Calculated properties

formula; system; functional; remark; result
indium gallium oxide (amorphous, 3 In per 1 Ga); "O atom (bonded to 3 In and 1 Ga; 2.46 Å from the defect) at interstitial H (charge -1; as H on metal; nearest metals In at 1.7 Å, In at 2.0 Å, In at 3.0 Å, In at 3.3 Å and In at 3.4 Å)"; r²SCAN; "such values missed their lab check; a learned potential made the glass; usually not the lowest form at this charge"; "¹⁷O QCC (C_Q) -2.11 MHz; electric field gradient asymmetry parameter 0.34"
indium gallium oxide (amorphous, 2 In per 1 Ga); "O atom (bonded to 3 In; 3.78 Å from the defect) at interstitial H (charge +1; as a hydroxyl; nearest metals In at 2.5 Å, In at 2.5 Å, In at 2.6 Å, In at 2.9 Å and Ga at 3.0 Å)"; LAK on r2SCAN geometries; "such values missed their lab check; a learned potential made the glass"; ¹⁷O QCC (C_Q) 4.34 MHz
amorphous In-Ga-Zn-O (In:Ga:Zn = 3:1:1); "O atom (bonded to 3 In and 1 Ga; 3.12 Å from the defect) at an O vacancy holding one H (charge +1; as H on metal; the missing O was bonded to 2 In and 2 Zn; nearest metals Zn at 1.7 Å, Zn at 1.8 Å, In at 2.5 Å, In at 2.7 Å and Zn at 3.6 Å)"; LAK on r2SCAN geometries; "such values missed their lab check; a learned potential made the glass"; ¹⁷O QCC (C_Q) 4.08 MHz
indium gallium oxide (amorphous, 1 In per 5 Ga); "O atom (bonded to 3 Ga; 2.26 Å from the defect) at an O vacancy (charge +2; the missing O was bonded to 1 In and 2 Ga; nearest metals In at 1.9 Å, Ga at 2.0 Å, Ga at 2.6 Å, Ga at 2.7 Å and In at 3.3 Å)"; LAK on r2SCAN geometries; "such values missed their lab check; a learned potential made the glass; includes a lasting rearrangement of the glass"; ¹⁷O QCC (C_Q) 5.94 MHz
gallium zinc oxide (amorphous, 1 Ga per 2 Zn); "O atom (bonded to 1 Ga and 3 Zn; 3.15 Å from the defect) (the higher in coupling of 2 such) at an O vacancy (charge 0; the missing O was bonded to 1 Ga and 3 Zn; nearest metals Zn at 1.4 Å, Zn at 1.8 Å, Zn at 1.8 Å, Ga at 3.2 Å and Zn at 3.2 Å)"; HSE06 on r2SCAN geometries; "such values missed their lab check; a learned potential made the glass; includes a lasting rearrangement of the glass"; ¹⁷O QCC (C_Q) -2.58 MHz
amorphous Ga-Zn oxide (Ga:Zn = 2:1); "O atom (bonded to 2 Ga and 1 Zn; 2.92 Å from the defect) at an O vacancy holding one H (charge -1; as H on metal; the missing O was bonded to 2 Ga and 1 Zn; nearest metals Ga at 1.4 Å, Zn at 1.8 Å, Ga at 2.2 Å, Ga at 3.1 Å and Ga at 3.2 Å)"; r²SCAN; "such values missed their lab check; a learned potential made the glass; metals trap two of the electrons"; "¹⁷O QCC (C_Q) 5.35 MHz; electric field gradient asymmetry parameter 0.68"
amorphous In-Ga-Zn-O (In:Ga:Zn = 2:1:3); O atom (bonded to 4 In at 2.14 to 2.48 Å), undefected host, quenched structure no. 5; r²SCAN; "such values missed their lab check; a learned potential made the glass"; "¹⁷O QCC (C_Q) -3.44 MHz; electric field gradient asymmetry parameter 0.54"
gallium zinc oxide (amorphous, 1 Ga per 1 Zn); "O atom (bonded to 1 Ga and 2 Zn; to 2 Ga and 2 Zn without the defect; 3.09 Å from the defect) at interstitial H (charge -1; as a hydroxyl; nearest metals Zn at 2.4 Å, Zn at 2.4 Å, Zn at 2.5 Å, Zn at 2.6 Å and Ga at 2.7 Å)"; HSE06 on r2SCAN geometries; "such values missed their lab check; a learned potential made the glass; metals trap two of the electrons; includes a lasting rearrangement of the glass"; ¹⁷O QCC (C_Q) -4.58 MHz
amorphous In-Zn oxide (In:Zn = 2:1); "O atom (bonded to 1 In and 3 Zn; 3.44 Å from the defect) at an O vacancy (charge +2; the missing O was bonded to 4 In; nearest metals In at 2.4 Å, In at 2.5 Å, In at 2.5 Å, In at 2.7 Å and Zn at 3.5 Å)"; LAK on r2SCAN geometries; "such values missed their lab check; a learned potential made the glass"; ¹⁷O QCC (C_Q) 2.33 MHz
amorphous In-Zn oxide (In:Zn = 5:1); "O atom (bonded to 3 In and 1 Zn; 3.01 Å from the defect) at an O vacancy holding one H (charge -1; as H on metal; the missing O was bonded to 4 In; nearest metals In at 1.7 Å, In at 2.4 Å, In at 2.4 Å, In at 2.8 Å and Zn at 3.4 Å)"; LAK on r2SCAN geometries; "such values missed their lab check; a learned potential made the glass; metals trap two of the electrons, and in HSE06 such forms are almost never as stable as charge +1"; ¹⁷O QCC (C_Q) 2.40 MHz
amorphous In-Ga oxide (In:Ga = 1:2); O atom (bonded to 3 Ga at 1.84 to 1.96 Å), defect-free, quenched sample 6; HSE06 on r2SCAN geometries; "such values missed their lab check; a learned potential made the glass"; ¹⁷O QCC (C_Q) 6.25 MHz
gallium zinc oxide (amorphous, 5 Ga per 1 Zn); "O atom (bonded to 2 Ga and 1 Zn; 3.04 Å from the defect) at interstitial H (charge -1; as a hydroxyl; nearest metals Zn at 2.3 Å, Ga at 2.3 Å, Ga at 2.4 Å, Ga at 2.7 Å and Ga at 3.0 Å)"; r²SCAN; "such values missed their lab check; a learned potential made the glass; metals trap two of the electrons; includes a lasting rearrangement of the glass"; "¹⁷O QCC (C_Q) 5.41 MHz; electric field gradient asymmetry parameter 0.70"